| Crystal | Symmetry | System | Theory | Remark | Surface energy per unit area [J m⁻²] |
|---|---|---|---|---|---|
| Y3PtAu2In3 | P-62m | (10-10) surface, 19.9 Å film | r²SCAN+SOC | doubtful: it includes the strain energy of another functional's geometry | 1.44 |